Task: estimate the DFT (LDA) result for polar orthorhombic Hf$_{0.5}$Zr$_{0.5}$O$_{2}$ (space group Pca2₁) ((011) thin film, -2% epitaxial strain, one Hf$_{16}$Zr$_{16}$O$_{64}$ SQS supercell, lowest unconstrained path found for ferroelectric switching of 32 f.u.) (remark: not checked against measurements; the path passes a structure below both polar states).
Answer: ferroelectric switching barrier 22.8 meV per formula unit

Q: What does r²SCAN+rVV10 give for magnesium-doped Hf$_{0.5}$Zr$_{0.5}$O$_{2}$ in the polar Pca2_1 phase, Mg on 6.25% of cation sites with compensating V_O on 3.12% of O sites ((111)-oriented film at +2% epitaxial strain, biaxial, one Hf$_{15}$Zr$_{15}$Mg$_{2}$O$_{62}$ special quasirandom structure, uniform switching in which polar layers become spacers and vice versa) (remark: not checked against measurements)?
A: The ferroelectric switching barrier is 40.4 meV per formula unit, the ΔE(reversed − initial), same dopant site occupancy is 30.9 meV per formula unit, the spontaneous polarisation along c, taken as half the switched charge is 40.7 μC/cm2 and the P$_{s}$ (⊥ film plane) is 23.1 μC/cm2.